Task: estimate the MACE-MPA-0 (machine-learned potential) result for the (010) surface of InAl4As4Sb (Imm2, orthorhombic) (8.2 Å thin film).
Answer: surface energy 0.54 J m⁻²

Task: estimate the CHGNet 0.3.0 (machine-learned potential) result for the (10-10) surface of Fe2Si (P-3m1, trigonal) (6.8 Å thin film).
Answer: surface energy 1.31 J m⁻²

Task: estimate the LDA result for the (10-10) surface of MgScPtSi (P63mc, hexagonal) (11.2 Å thin film) (remark: doubtful: it includes the strain energy of another functional's geometry).
Answer: surface energy 1.70 J m⁻²

Task: estimate the optB86b-vdW result for the (111) surface of fcc Pd (6.7 Å thin film) (remark: doubtful: it includes the strain energy of another functional's geometry).
Answer: surface energy 1.78 J m⁻²
In experiments on Pd (fcc, Fm-3m), the mean surface energy is 2.1 J/m².

Q: What does r2SCAN give for the (001) surface of galena (PbS) (Fm-3m, cubic) (14.9 Å thin film)?
A: The surface energy is 0.25 J m⁻².

Q: What does LDA give for the (10-10) surface of hcp Ti (5.0 Å thin film) (remark: doubtful: it includes the strain energy of another functional's geometry)?
A: The surface energy is 2.32 J m⁻².
When Ti (P63/mmc) is measured, the mean surface energy is 1.7 J/m².

Q: What does PET-OMAD-S (machine-learned potential) give for the (001) surface of FeNiSi2 (P21, monoclinic) (13.4 Å thin film)?
A: The surface energy is 2.88 J m⁻².

Task: estimate the WC result for the (110) surface of PbSn (Pmma) (11.8 Å film) (remark: doubtful: it includes the strain energy of another functional's geometry).
Answer: surface energy 0.10 J m⁻²

Q: What does optB86b-vdW give for the (110) surface of chalcopyrite CuInTe2 (8.7 Å thin film) (remark: doubtful: it includes the strain energy of another functional's geometry)?
A: The surface energy is 0.45 J m⁻².

Task: estimate the MACE-MPA-0 (machine-learned potential) result for the (110) surface of Ru2PtNi (P4mm, tetragonal) (5.7 Å thin film).
Answer: surface energy 2.45 J m⁻²

Q: What does WC give for the (001) surface of rock-salt KCl (Fm-3m, cubic) (9.4 Å thin film) (remark: doubtful: it includes the strain energy of another functional's geometry)?
A: The surface energy is 0.11 J m⁻².
In the lab, the (001) surface of KCl (Fm-3m) shows a surface energy of 0.11 J/m² ((001) face, extrapolated to 0 K, cleavage or contact angle).

Task: estimate the PBEsol result for the (100) surface of NaZnP (P4/nmm, tetragonal) (12.0 Å thin film).
Answer: surface energy 0.59 J m⁻²

Task: estimate the LDA (VWN) result for the (111) surface of Ni (Fm-3m) (10.2 Å film) (remark: doubtful: it includes the strain energy of another functional's geometry).
Answer: surface energy 2.48 J m⁻²
In experiments on Ni (Fm-3m), the mean surface energy is 1.73 J/m².

Task: estimate the LDA result for the (111) surface of Na2O (Fm-3m, cubic) (19.2 Å thin film) (remark: doubtful: it includes the strain energy of another functional's geometry).
Answer: surface energy 0.48 J m⁻²

Q: What does PBE+rVV10L give for the (101) surface of CoNiSi4 (P4/mmm, tetragonal) (9.2 Å thin film) (remark: doubtful: it includes the strain energy of another functional's geometry)?
A: The surface energy is 1.54 J m⁻².

Task: estimate the PBEsol result for the (010) surface of PtPd3Ni2Si3 (Amm2, orthorhombic) (15.9 Å thin film).
Answer: surface energy 2.13 J m⁻²

Q: What does TPSS give for the (110) surface of Pb2SSe (P4/mmm, tetragonal) (9.0 Å thin film) (remark: doubtful: it includes the strain energy of another functional's geometry)?
A: The surface energy is 0.22 J m⁻².

Q: What does LAK give for the (110) surface of cubic GaN (6.4 Å thin film) (remark: doubtful: it includes the strain energy of another functional's geometry)?
A: The surface energy is 1.92 J m⁻².

Task: estimate the PBEsol result for the (11-20) surface of Si3C (P3m1, trigonal) (10.1 Å thin film).
Answer: surface energy 0.63 J m⁻²

Q: What does CHGNet 0.3.0 (machine-learned potential) give for the (100) surface of NaTaO3 (Cmcm) (14.4 Å film)?
A: The surface energy is 0.28 J m⁻².

Q: What does rVV10 give for the (010) surface of Mg2CdO3 (Immm, orthorhombic) (6.7 Å thin film) (remark: doubtful: it includes the strain energy of another functional's geometry)?
A: The surface energy is 0.82 J m⁻².

Task: estimate the PBEsol result for the (110) surface of zinc-blende CdSe (F-43m, cubic) (10.9 Å thin film) (remark: doubtful: it includes the strain energy of another functional's geometry).
Answer: surface energy 0.34 J m⁻²

Q: What does PBE give for the (111) surface of L12 Fe3Ni (Pm-3m) (8.1 Å film) (remark: doubtful: it includes the strain energy of another functional's geometry)?
A: The surface energy is 2.03 J m⁻².

Q: What does LDA give for the (110) surface of RuNiAl2 (P4/mmm) (8.4 Å film) (remark: doubtful: it includes the strain energy of another functional's geometry)?
A: The surface energy is 2.46 J m⁻².

Q: What does PET-OMAD-S (machine-learned potential) give for the (100) surface of Ta4WC5 (I4/m, tetragonal) (7.1 Å thin film)?
A: The surface energy is 2.21 J m⁻².

Q: What does PBE give for the (010) surface of CsInTe3 (P21/c, monoclinic) (6.6 Å thin film) (remark: doubtful: it includes the strain energy of another functional's geometry)?
A: The surface energy is 0.05 J m⁻².

Task: estimate the LDA result for the (110) surface of ScAlN2 (P4/mmm, tetragonal) (8.6 Å thin film) (remark: doubtful: it includes the strain energy of another functional's geometry).
Answer: surface energy 1.32 J m⁻²

Task: estimate the MACE-MPA-0 (machine-learned potential) result for the (10-10) surface of MnNbP2 (P-3m1) (8.6 Å film).
Answer: surface energy 1.33 J m⁻²

Q: What does PBEsol give for the (11-20) surface of BiPd (P63/mmc, hexagonal) (10.7 Å thin film)?
A: The surface energy is 0.85 J m⁻².

Task: estimate the PET-MAD-S 1.6 (machine-learned potential) result for the (001) surface of scheelite SrWO4 (8.9 Å thin film).
Answer: surface energy 0.54 J m⁻²

Task: estimate the LDA result for the (001) surface of MgSiO3 (C2/m, monoclinic) (16.5 Å thin film) (remark: doubtful: it includes the strain energy of another functional's geometry).
Answer: surface energy 2.01 J m⁻²

Task: estimate the LDA result for the (11-20) surface of Sn2CGe (P3m1, trigonal) (3.9 Å thin film).
Answer: surface energy 0.61 J m⁻²